DFT results

Formula & Space group & System & Functional & Lowest optical phonon at the zone centre (negative if imaginary) [cm⁻¹] \\
\hline
AgCuIn2Te4 & I-42m & (001)-plane biaxial strain: -1% & N12 & 40.06 \\